Calculated properties

Q: What does r2SCAN give for Tl₂FeIF₄ (#123)?
A: The minimum energy separation to the next conduction band for states near the CBM is 0.19 eV and the minimum energy spacing between the highest and second-highest valence bands near the band edge is 0.00 eV.